ωB97X-D3(BJ) gives the ligand redistribution WOCl₄(g) + GeH₄(g) → WH(O)Cl₃(g) + GeH₃Cl(g) a first reactant's reacting W–Cl bond length of 2.28 Å, a MBO(W–Cl) for the reacting bond in the first reactant of 1.10, a first reactant's Hirshfeld charge on tungsten of 0.69 e, a second reactant's reacting Ge–H bond length of 1.53 Å, a Mayer's bond order for the reacting germanium-hydrogen bond in the second-listed reactant of 0.96 and a Hirshfeld charge of the germanium atom in the second reactant of 0.24 e.
ωB97X-D3(BJ) gives the transition state for the gas-phase protolysis reaction WH₂Cl₃ + H₂ → WH₃Cl₂ + HCl (doublet reaction channel) a length of the W-Cl bond being cleaved of 2.62 Å, a Mayer bond index of the breaking W···Cl bond of 0.50, a H–H distance of the bond being broken of 1.15 Å, a Mayer bond order of the breaking H-H bond of 0.22, a W···H separation in the nascent bond of 1.77 Å and a Mayer bond order of the forming W-H bond of 0.65.
ωB97X-D3(BJ) gives the reactant-side complex (gas-phase protolysis, WOCl₄ + PH₃ → WO(PH₂)Cl₃ + HCl) (total electron spin 0) a r(W–Cl) of the scissile bond of 2.30 Å, a Mayer bond order of the W–Cl bond broken in the reaction of 1.06, a r(H–P) of the scissile bond of 1.41 Å, a Mayer bond order of the H–P bond broken in the reaction of 0.96, a W-P bond distance (bond that forms during the reaction) of 2.78 Å and a Mayer bond order (MBO) of the W–P bond created during the reaction of 0.45.
ωB97X-D3(BJ) predicts that the transition state for the gas-phase protolysis reaction WH₃Cl₃ + H₂ → WH₄Cl₂ + HCl (on the singlet potential energy surface) has a length of the W-Cl bond being cleaved of 2.59 Å, a Mayer bond index of the breaking W···Cl bond of 0.60, a H–H distance of the bond being broken of 1.01 Å, a Mayer bond order of the breaking H-H bond of 0.34, a W···H separation in the nascent bond of 1.79 Å and a Mayer bond order of the forming W-H bond of 0.58.
ωB97X-D3(BJ) gives the gas-phase protolysis WO2Cl2 + CH3CH2OH → WO2(CH3CH2O)Cl + HCl a first reactant's reacting W–Cl bond length of 2.25 Å, a MBO(W–Cl) for the reacting bond in the first reactant of 1.09, a first reactant's Hirshfeld charge on tungsten of 0.78 e, a second reactant's reacting H–O bond length of 0.96 Å and a Mayer's bond order for the reacting hydrogen-oxygen bond in the second-listed reactant of 0.98.